Simulation summary

[DFT (LDA)] Ta2VN3 in P-6, no. 174, at a (0001) biaxial strain of -2.25%: unit-cell parameter a = 4.943 Å, unit-cell edge length c = 2.833 Å
[DFT-PBEsol] ZrGeSi4N8 in Pm: formation energy per atom = -1.0 eV/atom